Calculated properties

- MgB7 in C2/m, Sb substituting for Mg (12-fold site), 1 in 8: r2SCAN unit-cell parameter a 10.07 Å, b-axis length 10.60 Å, unit-cell edge length c 5.995 Å, ⟨d⟩ from the doped site to its 12 NNs 2.422 Å, volumetric strain based on volume per atom 2.414 %
- yttrium rhodium germanide YRhGe in Pnma, no. 62, (1 1 0) facet, 7.2 Å film: PBEsol (remark: doubtful: this method may have relaxed the cell to another structure than the given one) surface energy γ 1.89 J m-2
- La₈Ge₅Bi in I4̄, no. 82, neutral La monovacancy (10-fold site), 28-atom cell: PBEsol (remark: doubtful: the average over energy may be far from the value at the Fermi level itself, and can even change the other way) density of electronic states g(E) within roughly 0.4 eV on either side of the Fermi level 0.656 states/eV per atom
- In₃SeF₇ in P3m1, no. 156: HISS (remark: doubtful) hole eff. mass (directional harmonic avg.) 2.366 mₑ
- La₂AgAl₇ intermetallic in P4̄m2, no. 115, Sn incorporated on the Al sublattice (site 2 of 5), 1 in 28: PBEsol density of electronic states g(E) within roughly 0.4 eV on either side of the Fermi level 0.411 states/eV per atom
- PtZn7Ag in Fmm2: PET-OMat-S (machine-learned potential) incompressibility 91 GPa
- Ca₂Pd₃ intermetallic in P4/mbm, no. 127, (1 0 0) facet, 14.0 Å film: HSE06 (remark: doubtful: it includes the strain energy of another functional's geometry) surface energy γ 0.79 J m-2
- PtSn₂ intermetallic in P2₁/c, no. 14, (0 1 0) facet, 9.9 Å film: r²SCAN+SOC (remark: doubtful) density of electronic states g(E) within roughly 0.2 eV on either side of the Fermi level 0.453 states/eV per atom
- MgSc3Pd12 in P4/mmm, neutral Mg-on-Pd antisite (site 1 of 5), 32-atom cell: SOGGA density of electronic states g(E) within roughly 0.4 eV on either side of the Fermi level 0.665 states/eV per atom
- Ca₅Ge₃O in Fmmm, no. 69, In incorporated on the Ge sublattice (site 3 of 3), 1 in 12: TASK density of electronic states g(E) within roughly 0.4 eV on either side of the Fermi level 0.458 states/eV per atom
- TiVMoCo intermetallic in F4̄3m, no. 216, (1 1 0) facet, 10.5 Å film: PBEsol WF 4.63 eV
- Co3AgCu3 in R3m, (11-20) surface, 3.8 Å film: PBEsol surface energy γ 1.99 J m-2
- ZrRuIrAl intermetallic in F4̄3m, no. 216, (1 1 0) facet, 8.8 Å film: revTPSS WF 4.27 eV
- Sc3C2Sb in P63/mmc, neutral Sc-on-Sb antisite, 36-atom cell: HSE06 density of electronic states g(E) within roughly 0.4 eV on either side of the Fermi level 0.325 states/eV per atom
- Cu₂AlGaSe₂Te₂ in C2, no. 5: HSE06 VRH shear modulus G 26.86 GPa, Young's modulus (Voigt–Reuss–Hill average) 67.27 GPa, E_mix (ref. CuAlSeTe and CuGaSeTe, both I212121) 1.754 meV atom⁻¹, Poisson's ratio (Voigt–Reuss–Hill average) 0.252, aggregate compressional wave velocity VP 3.928 km s⁻¹, isotropic aggregate VS 2.261 km s⁻¹
- Ti3PtC2 in P63/mmc, neutral C vacancy, 48-atom cell: r2SCAN average outward breathing displacement of the defect's nearest neighbours 0.067 Å, maximum host-atom displacement Δr_max 0.072 Å
- InSbS2Se in P21/m, sheet, 2 layers: rVV10 cleavage energy 0.54 J m-2
- RbInPo in P21/m: r2SCAN unit-cell parameter a 4.659 Å, b-axis length 5.542 Å, unit-cell edge length c 10.06 Å, ρ 5.375 g/cc, avg. NN distance rNN 3.253 Å, mean interatomic distance between polonium and its 2 nearest neighbouring atoms 3.064 Å
- hafnium zirconium tantalum nitride Hf₉Zr₁₃Ta₂N₂₄ in P31m, no. 157, close pair: r²SCAN+SOC (remark: doubtful: it includes the strain energy of another functional's geometry) defect–defect interaction energy (negative if attractive) 0.056 eV
- Zn₂OS in I4̄2d, no. 122: HSE12 calculated band gap 2.88 eV; vs expt.: ZnO0.5S0.5 (alloy): band gap = 2.6 eV (films by pulsed laser deposition and ALD)
- BSe, freestanding sheet: r2SCAN ionisation energy 5.88 eV
- Sc2Pd2Ga in Immm, (100) surface, 8.5 Å film: PET-MAD-S 1.6 (machine-learned potential) surface energy γ 1.60 J m-2
- barium cadmium bismuth fluoride BaCdBiF in P4/nmm, no. 129: SevenNet-l3i5+D3(BJ) (machine-learned potential) (remark: doubtful: the cell is unstable against strain in DFT) VRH shear modulus G 11.87 GPa, Young's modulus (Voigt–Reuss–Hill average) 33.08 GPa, C11 87.08 GPa, C12 42.27 GPa, C13 41.06 GPa, C33 56.83 GPa
- Ca2MgO3 in P-3m1: DD-RSH-CAM calculated widest DOS gap near the Fermi level EF 7.585 eV, calculated occupied-unoccupied gap 7.585 eV